At the r2SCAN+rVV10 level, HfCl4 adsorbed on a full inhibitor layer of aniline (bound by aniline → C6H6N* + ½ H2; 3.0 per nm²), less one molecule per cell, on clean Rh(111) surface (0.99 nm² cell) (remark: r2SCAN+rVV10's magnetism here may be an artefact; the inhibitors move aside, over an unknown barrier) shows a closest approach of the molecule's Cl to any surface Rh atom of 2.44 Å, a minimum interatomic distance between Hf of the adsorbed molecule and N of the inhibitor layer of 2.05 Å, a h(Hf) of the precursor above the uppermost heavy atom of the unperturbed layer of 1.0 Å and a net molecular charge in the adsorbed state (Bader partitioning) of -0.09 e.